First-principles data

RPBE ΔSCF on r2SCAN+rVV10 geometries gives a surface Ru atom (bonded to H, 6 Al and 4 Ru; level with the adsorbate-free surface's top heavy atom; one of 2 alike) beside reacted Pt(MeCp)Me3 (split into C8H12Pt (on Al and Ru), CH3 (on Al and Ru) and H (on Ru)) on clean RuAl(110) (adsorbed at an areal density of 1.00/nm²) (remark: its lab check passed, but had no case like this; its calibration, in a metal, may not carry over; other products may be lower) a binding energy of the Ru 3d5/2 photoemission line (zero at the Fermi level, calibrated using one measured line) of 278.59 eV.
RPBE ΔSCF on r2SCAN+rVV10 geometries predicts that a surface Ru atom (bonded to H and 9 Ru, and to C of the adsorbate; level with the adsorbate-free surface's top heavy atom; one of 2 alike) beside intact adsorbed MgCp2 on pristine Ru(0001) (adsorbed at an areal density of 0.99/nm²) (remark: its lab check passed, but had no case like this; partly dissociated, with a bond stretched by over 18%) has a binding energy of the Ru 3d5/2 photoemission line (zero at the Fermi level, calibrated using one measured line) of 279.72 eV and a XPS chemical shift of Ru 3d5/2 from the substrate component of -0.28 eV.